DFT results

According to DFT-r2SCAN, IrRh4Zr [P4/mmm] has an E_f of -0.48 eV/atom.

At the r²SCAN+rVV10 level, KHg4SbTe3 [P-43m] shows an E_f of -0.22 eV/atom.

At the r²SCANh level, Mo2Mg3H18 [P-3] shows an E_f of -0.13 eV/atom.

At the DFT-r2SCAN level, CuGePSe [R3m] shows an E_f of -0.20 eV/atom.

At the r²SCAN+rVV10 level, Ga2SiS5 [P2] shows an E_f of -0.78 eV/atom.

At the r²SCAN+rVV10 level, GaP3N6 [P2_12_12_1] shows an E_f of -0.58 eV/atom.

When V2O5 (Pmmn) is measured, the formation enthalpy is -373 kcal/mol (298 K). According to r²SCAN+rVV10, V2O5 [Pnma] has an E_f of -2.48 eV/atom.

At the DFT-r2SCAN level, RhYLa2O6 [P2_1/m] shows an E_f of -3.04 eV/atom.

According to DFT-r2SCAN, Ca2Bi2AsO12P2Cl [P1] has an E_f of -2.26 eV/atom.

At the r²SCAN+rVV10 level, Bi3Cu [Cmce] shows an E_f of 0.14 eV/atom.

According to DFT-r2SCAN, In2Li3Se4F [P-42_1m] has an E_f of -1.43 eV/atom.

According to DFT-r2SCAN, CoLaSi [P4/nmm] has an E_f of -0.64 eV/atom.